DFT (r2SCAN) predicts that Mg5Au (P-62m) has a frequency of the lowest Γ-point optical mode (negative values denote imaginary frequencies) of 80.16 cm⁻¹. DFT (PBEsol) predicts that NiIrMo2 (P4/mmm) has a frequency of the lowest Γ-point optical mode (negative values denote imaginary frequencies) of 146.9 cm⁻¹, a basal-plane ρe-ph at room temperature of 11.60 μΩ cm, a c-axis ρe-ph at room temperature of 17.74 μΩ cm, an electron-phonon coupling constant λ of 0.443 and a mean free path of electrons at room temperature of 8.279 nm. hybrid DFT (HSE06) predicts that In2BNP2 (Cm) has a frequency of the lowest Γ-point optical mode (negative values denote imaginary frequencies) of 81.91 cm⁻¹. DFT (PBEsol) predicts that HgSnSTe (C2/m) has a frequency of the lowest Γ-point optical mode (negative values denote imaginary frequencies) of -30.33 cm⁻¹.